First-principles data

tetragonal YPdAs (yttrium palladium arsenide) [P4/nmm, No. 129], P substituting for As (P_As), 1 in 8 / HSE06 / average DOS within approximately ±0.4 eV of the Fermi level 0.059 states/eV per atom
triclinic intermetallic CaPdZn11 [P-1, No. 2], Al substituting for Zn (Al_Zn) (next to 1 Ca, 1 Pd and 12 Zn), 1 in 22 / r2SCAN / average DOS within approximately ±0.4 eV of the Fermi level 0.302 states/eV per atom
tetragonal intermetallic ZnGa3Al12 [P4/mmm, No. 123], neutral Al-site vacancy (V_Al) (site 4 of 5), 32-atom cell / r2SCAN+SOC / average DOS within approximately ±0.4 eV of the Fermi level 0.381 states/eV per atom
trigonal Nb6SnS8 (niobium tin sulfide) [P-3, No. 147], Se substituting for S (Se_S) (4-fold site), 1 in 24 / N12 / average DOS within approximately ±0.4 eV of the Fermi level 0.341 states/eV per atom
tetragonal intermetallic CaPtCuGa2 [I-4m2, No. 119], neutral Ga-on-Cu antisite (Ga_Cu), 25-atom cell / HSE06 / average DOS within approximately ±0.4 eV of the Fermi level 0.374 states/eV per atom
RhAu2Zn5 [Fmmm] / LDA / average DOS within approximately ±0.4 eV of the Fermi level 0.279 states/eV per atom
tetragonal intermetallic Sr2PdAg [P4/mmm, No. 123], La substituting for Sr (La_Sr), 1 in 16 / v2-sregTM / average DOS within approximately ±0.4 eV of the Fermi level 0.535 states/eV per atom
cubic Pu4AsP3 [Pm-3m, No. 221] / r2SCAN / average DOS within approximately ±0.4 eV of the Fermi level 1.315 states/eV per atom / spin polarization P close to the Fermi level 95.94 % / highest spin magnetic moment among all atomic sites 4.739 Bohr magnetons / formation energy referenced to the Fm-3m phases of PuAs and PuP -8.723 meV/atom
Sr2Au2Ge3 [P21/m], neutral Au interstitial, 28-atom cell / PBEsol / average DOS within approximately ±0.4 eV of the Fermi level 0.343 states/eV per atom
2H-niobium(IV) telluride [P63/mmc, No. 194], neutral Nb-site vacancy (V_Nb), 24-atom cell / optB88-vdW / average DOS within approximately ±0.4 eV of the Fermi level 0.656 states/eV per atom
orthorhombic SrCu2O3 (strontium copper oxide) [Cmmm, No. 65] / OFR2 / average DOS within approximately ±0.4 eV of the Fermi level 0.300 states/eV per atom
hexagonal intermetallic BaPt2In [P63/mmc, No. 194], Sr substituting for Ba (Sr_Ba), 1 in 8 / LDA (remark: doubtful) / average DOS within approximately ±0.4 eV of the Fermi level 0.408 states/eV per atom
tetragonal AgCu2Cl4 (silver copper chloride) [P-42m, No. 111], neutral Cu-site vacancy (V_Cu), 28-atom cell / r2SCAN+rVV10 / average DOS within approximately ±0.4 eV of the Fermi level 0.699 states/eV per atom / spin polarization P close to the Fermi level -52.42 % / total magnetic moment per cell 4.959 Bohr magnetons / highest spin magnetic moment among all atomic sites 0.450 Bohr magnetons
monoclinic intermetallic W2MoAl8 [C2/m, No. 12], Cd substituting for Al (Cd_Al) (next to 7 Al and 5 W), 1 in 24 / r2SCAN+SOC / average DOS within approximately ±0.4 eV of the Fermi level 0.230 states/eV per atom
NbSi4C5 [I-4m2], neutral Si-on-Nb antisite, 50-atom cell / r2SCAN (remark: doubtful: the cells may differ in a second way, such as a distortion that only some of them made, so their differences needn't come from the stated change) / average DOS within approximately ±0.4 eV of the Fermi level 0.137 states/eV per atom
orthorhombic intermetallic Ca2RhIr3Sn4 [C222, No. 21], As substituting for Sn (As_Sn) (site 2 of 3), 1 in 12 / HSE12s / average DOS within approximately ±0.4 eV of the Fermi level 0.393 states/eV per atom